{"formula": "ScAlO3", "sg": "I4/mcm", "xc": "PBE", "remark": "doubtful", "directionally averaged hole effective mass (harmonic mean) [m_e]": 1.110}
{"formula": "GeSi2N4", "sg": "Cc", "case": "-1% biaxial strain in the (001) plane", "xc": "PBEsol", "remark": "doubtful", "directionally averaged hole effective mass (harmonic mean) [m_e]": 1.314, "strain energy [meV per atom]": 3.769}
{"formula": "Ti2Si3C5", "sg": "R3m", "xc": "r2SCAN", "remark": "doubtful", "directionally averaged hole effective mass (harmonic mean) [m_e]": 1.628}
{"formula": "Ba3ZrTi2O9", "sg": "Pmm2", "case": "+1% uniaxial strain along [001]", "xc": "r2SCAN", "remark": "doubtful", "directionally averaged hole effective mass (harmonic mean) [m_e]": 1.371}
{"formula": "WMoO6", "sg": "Cmm2", "case": "at 6 GPa", "xc": "PBE", "remark": "doubtful", "directionally averaged hole effective mass (harmonic mean) [m_e]": 1.782}
{"formula": "Cu2InGaO4", "sg": "P-3m1", "xc": "rSCAN", "remark": "doubtful", "directionally averaged hole effective mass (harmonic mean) [m_e]": 3.123}
{"formula": "ZnV2O6", "sg": "C2", "case": "+2.4% biaxial strain in the (001) plane", "xc": "PBE", "remark": "doubtful: this method may have relaxed the cell to another structure than the given one", "directionally averaged hole effective mass (harmonic mean) [m_e]": 2.303, "strain energy [meV per atom]": 4.308, "⟨σ∥⟩ (tension positive) [GPa]": 2.031}
{"formula": "KBiTi2O6", "sg": "Amm2", "xc": "PBE", "directionally averaged hole effective mass (harmonic mean) [m_e]": 1.598}
{"formula": "Ba3SrTa2O9", "sg": "P-3m1", "xc": "PBEsol", "remark": "doubtful", "directionally averaged hole effective mass (harmonic mean) [m_e]": 1.520}
{"formula": "W2Se3Te", "sg": "P3m1", "case": "at 4 GPa", "xc": "LDA", "directionally averaged hole effective mass (harmonic mean) [m_e]": 0.892}
{"formula": "AlB3N4", "sg": "Pmm2", "case": "at 0.5 GPa", "xc": "GFN1-xTB (tight binding)", "remark": "doubtful: it relaxed to a cell whose proportions differ from the given one's by over 8%", "directionally averaged hole effective mass (harmonic mean) [m_e]": 1.349}
{"formula": "ZnI2", "sg": "P42/nmc", "xc": "r²SCAN+D3(BJ)", "remark": "doubtful", "directionally averaged hole effective mass (harmonic mean) [m_e]": 0.722}
{"formula": "ZrHf2O6", "sg": "C222", "xc": "PBEsol", "remark": "doubtful", "directionally averaged hole effective mass (harmonic mean) [m_e]": 2.051}
{"formula": "MgZnHgTe3", "sg": "Imm2", "xc": "AM05", "directionally averaged hole effective mass (harmonic mean) [m_e]": 0.176}
{"formula": "pseudobrookite MgTi2O5", "case": "+2% biaxial strain in the (100) plane", "xc": "SCAN", "remark": "doubtful", "directionally averaged hole effective mass (harmonic mean) [m_e]": 2.976}
{"formula": "SnGeO2", "sg": "P4/nmm", "xc": "LDA", "directionally averaged hole effective mass (harmonic mean) [m_e]": 2.757}